Calculated properties

- Gd3Ag2In (P-3m1, trigonal): r2SCAN shear modulus μ 19 GPa, E 53 GPa
- NbGa3 (I4/mmm): PBE shear modulus μ 86 GPa, E 209 GPa
- ReMn2 (Fd-3m, cubic): PBE shear modulus μ 164 GPa, E 422 GPa
- Li3Ta2S4Cl (R-3m, rhombohedral): r2SCAN shear modulus μ 54 GPa, E 132 GPa
- TaVW2 (Fm-3m): r2SCAN shear modulus μ 63.6 GPa, E 176 GPa
- Ta3As2O10F (C2, monoclinic): r2SCAN+rVV10 shear modulus μ 37 GPa, E 92 GPa
- LaPdGa2 (Cmcm): r2SCAN shear modulus μ 35 GPa, E 93 GPa
- Li2MoO4 (I-42d): r2SCAN shear modulus μ 22.8 GPa, E 59 GPa
- MgMnO3 ilmenite: r2SCAN+U shear modulus μ 103 GPa, E 260 GPa
- Li2ZnWO5 (P4/nmm, tetragonal): r2SCAN shear modulus μ 34.1 GPa, E 90 GPa
- hexagonal lithium cadmium borate: r2SCAN shear modulus μ 29.6 GPa, E 81 GPa
- Ca2PbO3 (P21/m): r2SCAN+rVV10 shear modulus μ 31 GPa, E 82 GPa
- FeRu2Be3 (P6_3/mmc, hexagonal): r2SCAN shear modulus μ 98 GPa, E 254 GPa
- Sr2Cu3O4Cl2 (I4/mmm, tetragonal): r2SCAN+rVV10 shear modulus μ 33 GPa, E 86 GPa
- SrRu3Rh3As4 (P-6m2, hexagonal): PBE shear modulus μ 73 GPa, E 193 GPa
- CoNiH2 (P4/mmm): r2SCAN shear modulus μ 78 GPa, E 205 GPa